Calculated properties

formula, system, functional, remark, ²⁹Si isotropic hyperfine coupling constant [MHz], anisotropic part b of the silicon-29 hyperfine interaction (where A∥ = a + 2b) [MHz]
Si-I, "Ta_i defect, charge 0, spin 1/2, about C3v symmetry, nucleus: Si with 4 Si at 2.35 to 2.36 Å, 6.09 Å from the atom with the most spin, mean of 6 alike", r2SCAN on HSE06 geometries, sensitive to the k-mesh; the isotropic part lacks core polarization, -8.16, -0.59